First-principles data

* Bi₃InO₆ in R-3: r²SCAN computed band gap 2.7 eV
* Zr₃Al₃C₅ in P6₃/mmc: GGA-PBEsol shear modulus 161 GPa, Young's modulus 382 GPa [experimental value: shear modulus 157 GPa (ceramic), Young's modulus 374 GPa (ceramic)]
* Mg₂(BO₃)F in Pnma: r²SCAN electronic permittivity by r2SCAN 2.53
* Ca₂AlCrO₅ in Ima2: r²SCAN volume 12 Å³/atom
* LuGaO₃ in P6₃cm, (11-20) slab: r²SCAN surface energy 1.0 J/m2
* CuMnGaSe₃ in Cc: HSE computed least direct gap 1.69 eV, computed band gap with spin-orbit coupling 1.67 eV
* BiScO3 in C2/c: Boltzmann equation in r2SCAN share of the lattice thermal conductivity that is tunnelling between modes in r2SCAN at 300 K 19.07 %, ratio of the best direction's lattice thermal conductivity to the worst's at 300 K by the Boltzmann equation in r2SCAN 1.33, lattice thermal conductivity in its worst direction at 300 K by the Boltzmann equation in r2SCAN 2.26 W/(m K), mean width of the phonons, as a share of their frequency, in r2SCAN at 300 K 3.0 %, mean lattice thermal conductivity at 300 K by the Boltzmann equation in r2SCAN 2.53 W/(m K)
* ordered SrZr₀.₇₅Ti₀.₂₅O₃ in P4/mmm: HSE magnetic moment 0.0 μB/atom
* monoclinic aluminum niobate: r²SCAN density 4.33 g/cm³, energy above competing phases -27 meV/atom, cohesive energy 6.66 eV/atom
* ordered Hf₀.₅Zr₁.₅C in R-3m: r²SCAN formation energy -0.7 eV/atom
* In₅As₃Se₃ in Pmm2: MPB, on r2SCAN+rVV10 with the gap of HSE06 least pitch of two waveguides at 1550 nm 1209 nm
* KBaSb in P-62m: phonons at Γ and the response to a field (r2SCAN+rVV10) static permittivity, as AMSET was given it 19.4, polar phonon's effective energy 13 meV
* Lu₃AlO₆ in R-3: HSE formation energy -3.5 eV/atom
* ordered Hg₀.₅Cd₀.₅O in C2/m: r²SCAN bulk modulus 57 GPa
* P (phosphorus) in P6₃/mmc, gap: own, wavelength: 193, period: 100, width: 30, height: 150: Meep, on r2SCAN+D4 wire-grid extinction ratio at 193 nm 25.3 dB, wire-grid transmittance at 193 nm 30 %
* Sc₂Se₃ (scandium(III) selenide) in Fddd: r²SCAN shear modulus 35 GPa, Young's modulus 87 GPa
* CsLiZnTe₂ in I-4m2: Boltzmann equation in r2SCAN+rVV10 share of the lattice thermal conductivity that is tunnelling between modes at 300 K by the Boltzmann equation in r2SCAN 3.00 %, ratio of the best direction's lattice thermal conductivity to the worst's at 300 K by the Boltzmann equation in r2SCAN 1.69, lattice thermal conductivity in its worst direction at 300 K by the Boltzmann equation in r2SCAN 1.25 W/(m K), mean width of the phonons, as a share of their frequency, at 300 K by the Boltzmann equation in r2SCAN 1.80 %, mean lattice thermal conductivity in r2SCAN with dispersion forces at 300 K 1.83 W/(m K)
* Sc₂HfN₂ in Immm: the bands' velocities (r2SCAN, with PBEsol's spin-orbit correction) plasma energy in r2SCAN, with any correction for spin-orbit coupling 4.13 eV
* MgSc₂Te₄ in C2/m, temperature: 300, mass of: Mg, mass: 72.6: Boltzmann equation in the hybrid HSE06, with Mg's mass set to 72.6 mean lattice thermal conductivity at 300 K by the Boltzmann equation in HSE06, with one element's mass changed 2.28 W/(m K), lattice thermal conductivity in its best direction at 300 K by the Boltzmann equation in HSE06, with one element's mass changed 2.88 W/(m K), lattice thermal conductivity in its worst direction at 300 K by the Boltzmann equation in HSE06, with one element's mass changed 1.81 W/(m K), ratio of the best direction's lattice thermal conductivity to the worst's at 300 K by the Boltzmann equation in HSE06, with one element's mass changed 1.59, mean lattice thermal conductivity with one isotope of each element at 300 K by the Boltzmann equation in HSE06, with one element's mass changed 2.31 W/(m K), mean width of the phonons, as a share of their frequency, at 300 K by the Boltzmann equation in HSE06, with one element's mass changed 2.09 %
* Rh6Sn3B2Bi2 in P-62m: r²SCAN volume 17 Å³/atom
* LuTa₃O₉ in P2₁/m: r²SCAN volume 12 Å³/atom
* AgSbTe in C2/m: HSE formation energy -0.1 eV/atom
* Ag₂ZnGeTe₄ in I-4: strained cells' levels (r2SCAN, without spin-orbit coupling) electrons' deformation potential 4.9 eV
* kesterite Cu2ZnGeS4 in I-4: HSE magnetic moment 0.0 μB/atom
* tetragonal Ru₂Ge₃: r²SCAN (remark: without LO-TO splitting) highest zone-center phonon 323 cm-1
* hexagonal zinc indium sulfide in P-3m1: r2SCAN+rVV10 lattice thermal conductivity in its best direction at 300 K by the Boltzmann equation in r2SCAN 5.64 W/(m K)
* ScAlO₃ (scandium aluminate) in P6₃cm: r²SCAN shear modulus 112 GPa, Young's modulus 283 GPa [experimental value: ScAlO3 (perovskite, Pnma): shear modulus 140 GPa (isotropic aggregate)]
* wollastonite (calcium metasilicate) in P-1: Boltzmann equation in r2SCAN share of the lattice thermal conductivity that is tunnelling between modes at 300 K by the Boltzmann equation in r2SCAN 13.11 %, ratio of the lattice thermal conductivity in r2SCAN at 300 K in the best direction to that in the worst 1.67, lattice thermal conductivity in r2SCAN at 300 K in the worst direction 3.43 W/(m K), mean width of the phonons, as a share of their frequency, in r2SCAN at 300 K 2.0 %, mean lattice thermal conductivity at 300 K by the Boltzmann equation in r2SCAN 4.62 W/(m K) [experimental value: thermal conductivity 2.6 W/(m K) (wollastonite, ceramic)]
* Ca₃Ga₂Sn₂SiO₁₂ in I4₁/acd: HSE computed least direct gap 4.87 eV, density 4.90 g/cm³, energy above competing phases -34 meV/atom
* Sr3Ni2O6 in I4/mmm: r²SCAN density 5.51 g/cm³, energy above competing phases 38 meV/atom, cohesive energy 5.05 eV/atom, states at Fermi level 0.22 per eV per atom
* Ti₄CuO₂ in Cmcm: anisotropic Eliashberg theory in r2SCAN superconducting temperature by anisotropic Eliashberg theory in r2SCAN 4.0 K
* Hf8ON2 in C2/m: r²SCAN magnetic moment 0.0 μB/atom